Computed values

Task: estimate the ωB97X-D3(BJ) result for the reactant complex of the gas-phase ligand exchange MoO2I2 + AlCl3 → MoO2ClI + AlCl2I (singlet).
Answer: separation of the aluminum and iodine atoms between which the reaction forms a bond 4.42 Å and Al–I Mayer BO (bond made in the reaction) 0.00